Simulation summary

AM05 gives the (110) surface of rock-salt BaO in Fm-3m (7.8 Å film) an ionization energy of 2.1 eV. Experiment gives BaO (Fm-3m) an ionisation energy of 5 eV (photoemission threshold).
DFT-PBE predicts that double perovskite Sr2LiReO6 in Fm-3m has a mean high-frequency relative permittivity of 4.883, a long-wavelength refractive index n∞ averaged over polarisation directions of 2.210 and a signed birefringence (nε − nω) of 0.000.
DFT (r2SCAN) gives triclinic InGa3P3As in P1 an orientationally averaged effective hole mass (harmonic average) of 0.198 mₑ.
PBE+D3(BJ) predicts that AgAuPb8 in C222 has a volume per atom of 29 Å^3/atom.